formula	space group	system	theory	remark	isotropic hyperfine parameter a for ¹⁷O [MHz]	¹⁷O axial hyperfine parameter b with A∥ = a + 2b [MHz]	CQ(¹⁷O) [MHz]	N↑ − N↓ in the atom's Voronoi cell [electrons]
alpha-quartz SiO2	P3221	F on O's site next to interstitial F, charge -1, spin 1/2, about C1 symmetry, nucleus: O with 2 Si at 1.60 to 1.63 Å, 1.63 Å from the atom with the most spin	PBEsol on HSE06 geometries	this charge is never the stable one	-46.0	-4.34	-5.07	0.029